First-principles data

| Formula | Space group | System | Theory | Remark | Result |
|---|---|---|---|---|---|
| reaction Si3H8* → SiH3SiH2SiH2* + H* on Si-terminated C54-TiSi2(111) precovered with 3.9 (Cp) per nm² | - | simulation cell of 1.82 nm² in the surface plane | r²SCAN+rVV10//rev-vdW-DF2 | the same calculation in rev-vdW-DF2 missed its lab check on clean surfaces' barriers; the layer has a lower arrangement that the search missed; the barrier may be too high, as the path starts above the reactants' lowest state; the barrier may be too low, as DFT didn't follow the whole path | energy of the transition state relative to the gas-phase reactant 1.35 eV |
| theta-Al2O3 | - | complex of N substituting for O and an Al vacancy, charge -1, spin 1/2, on the Al site with 4 O at a mean 1.77 Å and the O site with 3 Al at a mean 1.79 Å, about C1 symmetry, nucleus: O with 1 N at 1.35 Å and 1 Al at 1.95 Å, 1.35 Å from the atom with the most spin | PBEsol on HSE06 geometries | this charge is never the stable one | isotropic ¹⁷O hyperfine coupling a -18.0 MHz; axial ¹⁷O hyperfine coupling b (A∥ = a + 2b) -53.3 MHz; quadrupole coupling eQVzz/h of ¹⁷O -11.5 MHz; net spin on the atom (in its Voronoi cell) 0.317 electrons |
| the gas-phase ion-pair formation e⁻ + Cu(acac)(NMe3) → Cu(NMe3)⁺ + acac⁻ + e⁻ | - | acac: acetylacetonato | B2GP-PLYP-D3(BJ)//ωB97X-D3(BJ) | not checked against measurements | thermochemical threshold energy at 0 K 6.97 eV |
| OH-terminated amorphous Ta2O5 (4.7 OH nm⁻²) | - | Ta atom (in C8H19N2Ta; bonded to 2 N, and to 2 O of the surface) of the adsorbed product of the step O-H* + O-Ta(NtBu)(NEt2)2* → (O)2Ta(NtBu)(NEt2)* + HNEt2 (earlier: Ta(NtBu)(NEt2)3 binds at O-H and loses NEt2 as HNEt2), adsorbate coverage of 0.79 per nm² | r²SCAN ΔSCF on r²SCAN+rVV10 geometries | its lab check passed, but had no case like this; one small patch, and a learned potential made the glass; the surface is metastable, as it has a lower form; its calibration, in a metal, may not carry over; the product may have lower forms; less sure for a transition metal in a compound | core-level Ta 4f7/2 binding energy (from the vacuum level of the adsorbate-free surface, calibrated to one measured line) 28.97 eV |
| baddeleyite-type HfO2 | - | complex of In substituting for Hf and S substituting for O, charge +1, on the O site with 3 Hf at 2.04 to 2.14 Å, atom: S with 1 O at 1.71 Å, 1 In at 2.42 Å and 4 Hf at 2.51 to 3.32 Å, part of the defect | DFT (r2SCAN) | - | Bader charge of S (ground state) -0.09 e |
| 3C-SiC | - | Ru substituting for Si, total magnetic moment 1 μB for q = +1 and 0 μB for q = 0 | hybrid DFT (HSE06) | such values missed their lab check | relaxation energy (charge +1, from the geometry of charge 0) 0.23 eV; Huang Rhys factor (charge +1, from the geometry of charge 0) 2.7; effective phonon energy (charge +1, along the +1/0 configuration coordinate) 73 meV; relaxation energy (charge 0, from the geometry of charge +1) 0.23 eV; Huang Rhys factor (charge 0, from the geometry of charge +1) 2.7; effective phonon energy (charge 0, along the +1/0 configuration coordinate) 75 meV |
| bare MgO(100) | - | ordered monolayer of the carboxylic acid C11H5F17O2 (R-COOH → RCOO* + H*, R = 1H,1H,2H,2H-perfluorodecyl, H* on a surface anion) | r²SCAN+rVV10 on rev-vdW-DF2 geometries | not checked against measurements; a small difference, which magnifies errors | reaction energy per added molecule (on going from 2.84 to 3.25 per nm², negative if favourable) -3.0 eV; reaction energy per added molecule (on going from 3.25 to 3.79 per nm², negative if favourable) -3.0 eV |
| H-saturated Si(100)-2×1 (two H per dimer, one on each Si) | - | reaction Si-H* + TaF5 → Si-TaF4* + HF (ligand exchange on a hydrogen-ended surface), periodic cell with a 1.18 nm² cross section | RPBE//r²SCAN+rVV10 | not checked against measurements | adsorption energy before reaction (negative if bound) 0.28 eV; reaction energy (from the separated reactants to the separated products) 1.51 eV; reaction energy (from the separated reactants to the adsorbed products, before desorption) 1.56 eV; desorption energy of the gaseous product -0.05 eV |
| AlN in the flat-layer P6_3/mmc-type hexagonal structure (planarity imposed), cation sites 6.25% occupied by Zr and 2.08% vacant for charge neutrality | - | epitaxially strained to the (0001) plane of the wurtzite phase at -2% biaxial strain, single Al44Zr3N48 SQS | r²SCAN+rVV10 | - | mean Bader charge of Al 2.52 e; mean Bader charge of Zr 2.30 e; mean Bader charge of N -2.46 e |
| bare Mo(110) | - | C atom (in C3H11AlN; bonded to 3 H and N; one of 3 alike) of reacted AlH3(NMe3) (split into C3H11AlN (on Mo) and H (on Mo)), coverage 0.89 per nm² | RPBE ΔSCF on r²SCAN+rVV10 geometries | its lab check passed, but had no case like this; other products may be lower; the hole is probably overscreened in this small cell; a charge-transfer final state, so the main line may lie higher | core-level C 1s binding energy (from the Fermi level, calibrated to one measured line) 287.44 eV |
| α-cristobalite SiO2(101) with 4.9 single silanols per nm² | - | band of the bend of OH bonded to Si (mixed with the Si-O stretch of OH bonded to Si; motion of the slab's own bonds; the lower in wavenumber of 2 such; one mode per cell) at the reacting site before the step O-SiMe3* + Sn(NMe2)4 → O-Sn(NMe2)3* + SiMe3(NMe2) (earlier: SiMe3(NMe2) binds at O-H and loses NMe2 as HNMe2), 1.6 nm² cell | rev-vdW-DF2 | not checked against measurements | infrared intensity (per cell, field normal to the surface) 0.3 km/mol |
| TaN | P-6m2, No. 187 | migration of the Br interstitial, kick-out configuration with Br in place of N at the energy minimum, transport along the fastest axis [001], HBr/H2 atmosphere with 1 bar of each gas, hypothetical dilute solution with no compound forming | PBEsol + harmonic transition-state theory on rescaled r²SCAN geometries and vibrations | not checked against measurements; the small cell strains the interstitial, raising its energy; the small cell strains the saddle, raising its energy; a lower path may have been missed; reaching this path from the most stable site may cost more | log10 of the permeability in atoms/(m s) (100 °C) -215.7; log10 of the permeability in atoms/(m s) (400 °C) -112.3; log10 of the permeability in atoms/(m s) (800 °C) -64.3 |